Calculations on a two-dimensional crystal of TlHCl2 [P21/m, #11] (1L nanosheet) with r2SCAN+rVV10 yield a calculated direct band gap of 3.801 eV.
With r2SCAN, we obtain for the (11-20) surface of Pb4SnS5 [R-3m] (4.2 Å film) a calculated direct band gap of 1.810 eV.
Calculations on ScSeS (001) [C2/m, #12] (film 20.2 angstroms in thickness) with HSE06 yield a calculated direct band gap of 1.916 eV.
With BLYP, we obtain for the (010) surface of FrLi2As [Pmmn] (14.1 Å film) a calculated direct band gap of 0.383 eV.